Calculations on ScGaN2 (space group P4/nmm, no. 129) with HSE06 yield a heat of formation of -1.09 eV per atom.
With r2SCAN+D3(BJ), we obtain for Mg5InGa (space group P4/mmm, no. 123) a heat of formation of -0.08 eV per atom.
Calculations on Fe4Cu5 (space group I4/mmm, no. 139) with r2SCAN yield a heat of formation of 0.12 eV per atom.
With PBEsol+D3, we obtain for CdZn5S3Se3 (space group P3m1) a heat of formation of -0.67 eV per atom.
With PET-OMat-S (machine-learned potential), we obtain for BePb2Sn3Te6 (space group C2/m, no. 12) a heat of formation of -0.23 eV per atom.
Calculations on gamma-SrRh2As2 with LDA (remark: doubtful: it includes the strain energy of another functional's geometry) yield a heat of formation of -0.81 eV per atom.
Calculations on AuZn5 (space group P-62m, no. 189) with HSE06 yield a heat of formation of -0.13 eV per atom.
With PBEsol, we obtain for CdHg3Te4 (space group P-4m2) a heat of formation of -0.20 eV per atom.
With PBEsol, we obtain for HgAlSeI (space group P3m1, no. 156) (remark: doubtful: it relaxed to a cell whose proportions differ from the given one's by over 8%) a heat of formation of -0.53 eV per atom.
With HSE06, we obtain for GaSb3As4 (space group P-3m1, no. 164) a heat of formation of 0.12 eV per atom.
With HSE06, we obtain for BiTe2 (space group C2/m, no. 12) a heat of formation of -0.16 eV per atom.
With PBEsol, we obtain for MgV2Ga4 (space group I4/mmm) a heat of formation of -0.21 eV per atom.